DFT results

Q: What does LAK on r2SCAN geometries give for SnO2 (P42/mnm) with Ge on 4.17% of the Sn sites (1.1×10²¹ cm⁻³) (periodic array of neutral dopants, at the undoped r2SCAN lattice, no spin-orbit coupling) (remark: the same calculation in HSE06 missed its lab check)?
A: The theoretical energy gap change due to doping, between the band edges of host character is -0.145 eV.

Q: What does scalar-relativistic Hartree-Fock give for an isolated pair of neutral Al and Ba atoms (lowest electronic state found, relative to the separate atoms) (remark: not checked against measurements)?
A: The V(r = 0.25 Å) is 7667.3 eV, the V(r = 0.3 Å) is 5113.2 eV, the V(r = 0.35 Å) is 3515.2 eV, the V(r = 0.4 Å) is 2472.2 eV, the V(r = 0.45 Å) is 1793.8 eV and the V(r = 0.5 Å) is 1341.5 eV.

Q: What does LAK on r2SCAN geometries give for an O atom (bonded to 4 Zn; 2.49 Å from the defect) at an O vacancy holding one H (charge +1; as H on metal; the missing O was bonded to 1 In and 3 Zn; nearest metals Zn at 1.9 Å, In at 2.1 Å, Zn at 2.3 Å, Zn at 2.8 Å and Zn at 3.2 Å) in amorphous indium zinc oxide with an atomic In:Zn ratio of 1:3 (remark: such values missed their lab check; a learned potential made the glass)?
A: The ¹⁷O NMR quadrupolar coupling parameter C_Q is 2.86 MHz.

Q: What does HSE06-D3(BJ)//r2SCAN+rVV10 give for aniline adsorbed on Si(100)-(2×1) surface with one OH and one H per dimer and all OH groups aligned on one side of the row (A = 1.18 nm² per cell) (remark: not checked against measurements)?
A: The adsorption energy for molecular (undissociated) adsorption, negative if favourable is -0.84 eV.

Q: What does r2SCAN+rVV10 give for the reaction Si-Si + HCl → Si-Cl + H-Si of one molecule with one Si-Si bond in hydrogenated amorphous silicon-carbon alloy (a-SiC:H) with 42 at.% H (model composition Si₄₀C₄₄H₆₀) (at one 2.28 Å bond selected for low transition-state energy, attacked Si coordinated by 2 C and 2 Si, leaving Si by 3 C and 1 Si, its other bonds at 103°, 112° and 117° to the breaking bond) (remark: the glass is a bond-switching model; other bonds change too)?
A: The zero-point energy (ZPE) contribution to the transition state energy, referenced to the isolated molecule and the empty glass is -0.02 eV and the zero-point energy correction to the reaction energy (relative to the free gas and the empty glass) is 0.08 eV.

Task: estimate the r2SCAN result for regular Ga-O bonding site near the all-amorphous interface of HfO₂ on InGa₃Zn₂O₈ (2.2 Å into the amorphous InGa3Zn2O8 from interface 1, total charge 0, reaction: Ga-O + HF → Ga-F + H-O) (remark: one path at one site in one model; the bonds that change differ from those named; an end point may not be fully relaxed; more than one step, with one saddle converged; not checked against measurements).
Answer: energy of the transition state with respect to the neutral site plus free HF 0.50 eV

Task: estimate the RPBE ΔSCF on r2SCAN+rVV10 geometries result for a Ga atom (bonded to 3 N) of gaseous tris(diethylamido)gallium (Ga(NEt2)3) (isolated-molecule calculation) (remark: its lab check passed, but lacked some of these elements).
Answer: Ga 2p3/2 core-level shift (CLS) from gallium coordinated to 3 C in an isolated GaMe3 molecule -0.75 eV

Task: estimate the r2SCAN+rVV10//rev-vdW-DF2 result for cyclo[CCHCH2CHCHCHCH2CH] adsorbed on Rh(111) (remark: the same calculation in rev-vdW-DF2 missed its lab check; the slab's lower magnetic state isn't used).
Answer: E_f (vs. CH₄(g), H₂(g)) 7.37 eV

Task: estimate the DD-PBE0 on HSE06 geometries result for the H-O pair (Hᵢ–O_C) in 4H-SiC (polytype: 4H, site: C (k), charge: 0, electron spin: 1/2, defect point group: ~C1) (remark: this charge is never the stable one).
Answer: N↑ − N↓ summed over all C atoms 0.20 electrons, N↑ − N↓ summed over all H atoms 0.09 electrons, N↑ − N↓ summed over all O atoms 0.06 electrons and N↑ − N↓ summed over all Si atoms 0.66 electrons

Task: estimate the PBEsol + non-self-consistent spin-orbit coupling on rescaled r2SCAN geometries result for an unsupported (110) film with a thickness of 2.92 nm, made of cubic W (Im-3m) (13 ML thick).
Answer: N(EF) 0.517 states/(eV atom)

Task: estimate the HSE06 ΔSCF on r2SCAN geometries result for a Zn atom (neighbours O at 2.02, 2.07, 2.10, 2.10, 2.22 and 2.36 Å; nearest metal Ga at 2.86 Å) in amorphous InGaZnO4 (defect-free, quenched sample 5) (remark: not checked against measurements; a learned potential made the glass).
Answer: ΔEB(Zn 2p) with respect to the pristine-film Zn average -0.15 eV

Q: What does r2SCAN+rVV10//rev-vdW-DF2 give for gaseous InC8H18NO in the saturated vapor over solid In2(C6H12NO)2(Me)4 (C6H12NO has SMILES CC([O-])=NC(C)(C)C) (molecular crystal, space group P-1, hypothetical packing copied from the Al analogue) (remark: the same calculation in rev-vdW-DF2 missed its lab check on differences between like compounds; melting and decomposition are ignored)?
A: The equilibrium mole fraction at the temperature corresponding to a vapor pressure of 1 mmHg is 0.50.

Q: What does scalar-relativistic r2SCAN give for an isolated neutral Ni–Os atom pair (zero of energy at infinitely separated atoms, lowest electronic state obtained) (remark: not checked against measurements; lacks spin-orbit coupling, which matters here)?
A: The V(r = 1 Å) is 140.5 eV, the V(r = 1.1 Å) is 83.51 eV, the V(r = 1.2 Å) is 49.50 eV, the V(r = 1.3 Å) is 29.05 eV, the V(r = 1.4 Å) is 16.68 eV and the V(r = 1.5 Å) is 8.775 eV.

Task: estimate the RPBE//rev-vdW-DF2 result for adsorbed Si₃H₈ + adsorbed F → adsorbed SiH₃SiH₂SiH₂ + adsorbed HF on Si-terminated tetragonal WSi₂(112).
Answer: ΔE‡ from the separately adsorbed reactants 2.10 eV

Q: What does transition-state theory on HSE06-D3(BJ)//r2SCAN+rVV10 give for the reaction O-H* + Hf(MeCp)2Me2 → O-Hf(MeCp)2Me* + CH4 (Hf(MeCp)2Me2 = dimethylbis(methylcyclopentadienyl)hafnium) at a full inhibitor layer of (dimethylamino)trimethylsilane (bound by SiMe3(NMe2) + H* → SiC3H9* + C2H7N; 2.8 per nm²) on a-SiO₂ (4.1 OH/nm²) (10 Pa gas pressure, 1.45 nm² cell) (remark: not checked against measurements; a spectator ligand has slipped on or left its metal; from a constrained structure, not a true saddle; one patch of a glass that a learned potential made; the slab has a lower form; with estimated vibrations)?
A: The log10 of the backward rate constant (s⁻¹) at 250 °C is 3.1.

Task: estimate the transition-state theory on r2SCAN+rVV10 (no better than guessing on published processes) result for the initial uptake of tricarbonyl(trimethylenemethane)ruthenium after the inhibitor bis(dimethylamino)dimethylsilane (100 Pa; a full layer wherever it stays) on bare Ru(0001) versus methylated amorphous SiO₂ (SiOCH model) with 2.8 Si-CH₃ per nm² and 1.4 OH per nm² (precursor pressure of 10 Pa) (remark: this method missed its lab check on sticking probabilities; first steps on ideal surfaces, not a film's selectivity; one patch of a glass that a learned potential made; the limits are for a further step that takes 1 s or no time; the slab may have a lower form; this approach missed its lab check on selectivity; uptake on Ru(0001) may be too high; uptake on SiOCH may be too high).
Answer: lower limit of log10 of the uptake-rate ratio Ru(0001)/SiOCH at 150 °C 12.1 and upper bound of log_10(r_Ru(0001)/r_SiOCH), r = uptake rate, at 150 °C 13.3

Task: estimate the r2SCAN+rVV10 result for the reaction Si-O + HCl → Si-Cl + H-O of one molecule with one Si-O bond in porous organosilicate glass (SiCOH) with two methyl groups to three Si (modelled as Si27C18O45H54) (at one 1.63 Å bond picked for a low transition state, with the attacked Si bonded to 3 O and 1 C, and the leaving O to 2 Si at an angle of 144° to the bond) (remark: not checked against measurements; the glass is a bond-switching model).
Answer: energy of the molecular precursor state relative to the gas-phase molecule plus the empty glass -0.34 eV

Q: What does rev-vdW-DF2 give for atomic oxygen adsorbed on the Ir(111) surface with 3.1 preadsorbed acetylacetonate ligands per nm² (1.61 nm² cell, acac: acetylacetonate) (remark: this method missed its lab check on clean surfaces; the layer rearranges into a lower form than its reference; the search may have missed a lower arrangement of the layer)?
A: The E_f (vs. H₂O(g), H₂(g)) is 0.58 eV.

Task: estimate the r2SCAN+rVV10 result for the reaction O-H* + O-AlMeCl* → (O)2AlCl* + CH4 (later ligand exchange; following O-H* + AlMe2Cl → O-AlMeCl* + CH4; the grafted Al is bonded to one O and two OH of the surface) on hydroxyl-covered α-Al₂O₃(0001) surface bearing 15.3 bridging OH groups nm⁻² (A = 1.37 nm² per surface cell).
Answer: Bader charge on the reacting O atom in the transition state -1.59 e, Bader charge on the reacting H atom in the transition state 0.47 e, Bader charge on the reacting Al atom in the transition state 2.55 e and Bader charge on the reacting C atom in the transition state -0.61 e

Task: estimate the r2SCAN-D4/SMD//B3LYP-D4 result for aqueous-phase Si–N bond scission by F⁻/NH₄⁺ in the SiN_x model cluster Si(NH₂)₂F-NHSiH₃ (extra explicit H2O: 3, etchant: 1 mol/L, preassociated, mechanism: associative) (remark: this method missed its lab check).
Answer: Gibbs energy change ΔG for forming the prereaction complex from the separated reactants at 25 °C 15.9 kJ mol⁻¹, free energy of the Si–F bond-forming transition state TS1 relative to the isolated reactants at 25 °C 28.8 kJ mol⁻¹, Gibbs free energy of the first intermediate (adduct) relative to the separated reactants at 25 °C 1.2 kJ mol⁻¹, G_rel of the 2nd TS (H transfer, 25 °C, reference: reactants at infinite separation) 19.0 kJ mol⁻¹, relative Gibbs energy of the adduct INT2 (25 °C, separated reactants as zero) 17.8 kJ mol⁻¹ and relative Gibbs energy of TS3 (Si-N scission, 25 °C, separated reactants = 0) 25.4 kJ mol⁻¹

Q: What does HSE06 give for orthorhombic YRhSi (Pnma) (r2SCAN-relaxed structure, b < a < c)?
A: The mean Fermi velocity vF is 4.49 ×10⁵ m/s.

Q: What does rev-vdW-DF2//r2SCAN+rVV10 give for the reaction MoCl5 → MoCl4* + Cl* at a full inhibitor layer of butanal (bound by butanal → C4H7O* + ½ H2; 5.9 per nm²), less one molecule per cell, on bare molybdenum(110) (A = 1.54 nm² per cell) (remark: not checked against measurements; other bonds change too; the inhibitors move aside, over an unknown barrier)?
A: The ΔE_rxn (separated reactants → adsorbed products) is -2.04 eV.

Q: What does r2SCAN-D4//ωB97X-D3(BJ) give for a reaction intermediate of TaF₅ + Al(CH₃)₃ → Ta(CH₃)F₄ + Al(CH₃)₂F (ligand exchange, gas phase) (in the singlet state, with the new bonds and those yet to be cleaved) (remark: not checked against measurements)?
A: The relative enthalpy ΔH at 298 K (isolated reactants taken as zero) is -112.7 kJ mol⁻¹.

Task: estimate the RPBE result for a single Zr adatom on Ni(111) (remark: the same calculation in r2SCAN+rVV10 missed its lab check on barriers).
Answer: hopping diffusion barrier E_hop along the lowest-barrier direction 0.111 eV

Q: What does r2SCAN+rVV10 give for the reaction H* + H* → H2(g) (recombinative desorption) at two top atoms that surface each other across a trough (Al-H and N-H) on otherwise unpassivated AlN(10-10) surface (A = 1.23 nm² per surface cell)?
A: The Bader charge on the reacting Al atom in the transition state is 2.46 e and the Bader charge on the reacting N atom in the transition state is -2.34 e.

Task: estimate the HSE06 ΔSCF result for an O atom (bonded to 2 Si at 1.60 to 1.61 Å with an angle of 140°; 5.9 Å into the amorphous SiO2 from the interface) in a stack of SiO₂ layer on the (1-100) surface of GaN (remark: atoms' shifts narrowly missed their lab check; one small model of the interface).
Answer: O 1s CLS vs. mean BE inside a-SiO₂ 0.02 eV

Q: What does LDA give for a single layer of NbOI₂-type NbOCl₂ (εxx = εyy = +2%, geometry optimized from a polar structure) (remark: the same calculation in r2SCAN+rVV10 missed its lab check)?
A: The polar displacement of the metals along the metal-oxygen chain axis is 0.137 Å.

Task: estimate the rev-vdW-DF2 result for solid Ge2H6S (SMILES [GeH3][S][GeH3]) (molecular crystal, space group Pbcn, 8 formula units per primitive cell, hypothetical packing copied from the Si analogue) (remark: this method missed its lab check on differences between like compounds).
Answer: zero-point energy change on sublimation -2.7 kJ mol⁻¹

Task: estimate the ωB97M-V/SMD//B3LYP-D4 result for strained SiO₂ etching by OH⁻(aq) (ring cluster Si(OH)₂O(SiH₂O)₂, Si-O bond broken at Si(OH)₂-O) (extra explicit waters: 3, etchant: 1 M, mechanism: associative, path: alternative to the lowest found) (remark: this method missed its lab check).
Answer: Gibbs energy of activation at 25 °C taken as the largest increase from the reactants or any preceding minimum 66.6 kJ mol⁻¹

Task: estimate the transition-state theory on optB88-vdW//r2SCAN+rVV10 result for the reaction SiH4 → SiH3* + H* (opening one of the surface's Si-Ge bonds) on Si₀.₅Ge₀.₅(100)-2×1 surface with one chlorine atom bonded to each end of every dimer (10 Pa gas pressure, 1.22 nm² cell) (remark: r2SCAN+rVV10 missed its lab check on sticking probabilities; one random arrangement of the alloy; the product can fall back, so it assumes a further step that takes 1 s; with estimated vibrations).
Answer: base-10 logarithm of the per-site net rate in s⁻¹ at 150 °C, assuming no competing reactions -18.7, base-10 logarithm of the per-site net rate in s⁻¹ at 250 °C, assuming no competing reactions -16.0, base-10 logarithm of the per-site net rate in s⁻¹ at 350 °C, assuming no competing reactions -15.3 and base-10 logarithm of the per-site net rate in s⁻¹ at 450 °C, assuming no competing reactions -14.9

Task: estimate the ωB97M-V//ωB97X-D3(BJ) result for the gas-phase dissociative ionization e⁻ + Hdmpd → dmpd + H⁺ + 2 e⁻ (parent molecule: 2,4-dimethyl-1,3-pentadiene, dmpd: 2,4-dimethylpentadienyl radical).
Answer: 0 K thermochemical limit for the reaction 17.02 eV

Q: What does LAK on r2SCAN geometries give for a Ga atom (bonded to 4 O; 3.49 Å from the defect) at an O vacancy (charge 0; the missing O was bonded to 3 Ga; nearest metals Ga at 1.5 Å, Ga at 1.6 Å, Ga at 2.2 Å, Ga at 3.4 Å and Ga at 3.5 Å) in amorphous-phase Ga₂O₃ (remark: such values missed their lab check; a learned potential made the glass; the sign means little, as η is near 1)?
A: The ⁷¹Ga quadrupole coupling constant (C_Q) is 13.3 MHz.